triclinic Hf4CN2 (#1) was studied in HISS, where its DOS within ~0.4 eV of EF equals 0.226 states/eV per atom.

Within r2SCAN, orthorhombic HfCr2N (#38) (remark: doubtful) is found to have a DOS within ~0.4 eV of EF of 0.723 states/eV per atom, a spin polarization near the Fermi level of 12.68 %, a largest on-site spin moment of 3.100 Bohr magnetons and a relative energy E_rel (reference: Cmmm ordering) of 39.47 meV/atom.

monoclinic ordered Hf0.5Zr0.5Se1.75Te0.25 (#8) was studied in TM, where its DOS within ~0.4 eV of EF equals 0.154 states/eV per atom.

Zr3Co3Zn2Hg (Amm2) was studied in HSE06, where its DOS within ~0.4 eV of EF equals 0.425 states/eV per atom, its spin polarization near the Fermi level equals 14.30 % and its largest on-site spin moment equals 1.810 Bohr magnetons.

tetragonal FePt6Au (#139) was studied in PBEsol, where its DOS within ~0.4 eV of EF equals 1.114 states/eV per atom and its largest on-site spin moment equals 3.217 Bohr magnetons.

Within r2SCAN, HfWN2 (P-6) (+1.6% biaxial strain in the (10-10) plane, other dimensions held) is found to have a DOS within ~0.4 eV of EF of 0.170 states/eV per atom, a strain energy per atom of 12.73 meV/atom and a mean biaxial stress (tension positive) of 10.96 GPa.

Within r2SCAN, monoclinic Ni10HgAu (#12) is found to have a DOS within ~0.4 eV of EF of 1.045 states/eV per atom, a spin polarization near the Fermi level of -68.96 % and a largest on-site spin moment of 0.758 Bohr magnetons.

trigonal TiTa3Co7Cu (#156) was studied in r2SCAN, where its DOS within ~0.4 eV of EF equals 1.071 states/eV per atom, its spin polarization near the Fermi level equals -3.95 % and its largest on-site spin moment equals 1.542 Bohr magnetons.

BaPdAgBiSb (Pma2) (at 4.5 GPa) was studied in r2SCAN, where its DOS within ~0.4 eV of EF equals 0.367 states/eV per atom.

Within r2SCAN, SrCu2O3 (Pmmn) (at 10 GPa) is found to have a DOS within ~0.4 eV of EF of 0.290 states/eV per atom.

Ni6CoSi7 (P4/mmm) (-1.5% biaxial strain in the (100) plane, other dimensions held) was studied in r2SCAN+rVV10, where its DOS within ~0.4 eV of EF equals 0.310 states/eV per atom.

orthorhombic Sn3V3C4Ge2 (#25) (in the unit cell of Sn3Si3C4Ge2) was studied in BEEF-vdW, where its DOS within ~0.4 eV of EF equals 0.682 states/eV per atom.